Simulation summary

DFT-r2SCAN run on Zr2Cu in C2/m finished: shear modulus = 31.2 GPa, E = 85.6 GPa, Poisson's ratio ν = 0.37, density = 6.99 g/cc, bulk modulus −V(∂P/∂V) = 108 GPa, universal anisotropy factor AU = 2.2
r²SCAN+rVV10 run on (NH4)2HPO4 in P21/c finished: shear modulus = 12.2 GPa, E = 30.8 GPa, Poisson's ratio ν = 0.26, density = 1.70 g/cc, bulk modulus −V(∂P/∂V) = 19.3 GPa, universal anisotropy factor AU = 1.0; vs observed: density 1.6 g/cm³ (particle specific gravity)
DFT-r2SCAN run on Sr2Cu3AgP4 in P-4m2 finished: shear modulus = 37.0 GPa, E = 97.6 GPa, Poisson's ratio ν = 0.32, density = 5.63 g/cc, bulk modulus −V(∂P/∂V) = 89.5 GPa, universal anisotropy factor AU = 0.48
DFT-r2SCAN run on Sr2Ga5Ge3 in P-4m2 finished: shear modulus = 22.3 GPa, E = 59.1 GPa, Poisson's ratio ν = 0.33, density = 5.66 g/cc, bulk modulus −V(∂P/∂V) = 56.6 GPa, universal anisotropy factor AU = 2.6